Computed values

L12 ScAl3 (Pm-3m); r2SCAN; √⟨u²⟩ per Cartesian component for Sc at 298 K: 0.065 Å; √⟨u²⟩ per Cartesian component for Al at 298 K: 0.078 Å
Er$_{2}$MgSe$_{4}$ (erbium magnesium selenide) (Fd-3m); r²SCAN+rVV10; √⟨u²⟩ per Cartesian component for Er at 298 K: 0.102 Å; √⟨u²⟩ per Cartesian component for Mg at 298 K: 0.110 Å; √⟨u²⟩ per Cartesian component for Se at 298 K: 0.102 Å